First-principles data

- amorphous InGaZnO4 generated with a cooling rate of 270 K/ps, O atom (bonded to 2 Ga and 1 Zn at 1.85 to 1.94 Å), pristine structure from quench run 6: r2SCAN (remark: such values missed their lab check; a learned potential made the glass) quadrupole coupling C_Q of ¹⁷O 5.09 MHz, field-gradient asymmetry η 0.37